Calculated properties

crystal  symmetry  case  theory  calculated bandgap energy [eV]
monoclinic AlGaS$_3$  Cc  -  HSE06 hybrid DFT  4.0
AlB3P2As2  P3m1  (11-20) surface, 6.7 Å film  HSE06 hybrid DFT  1.6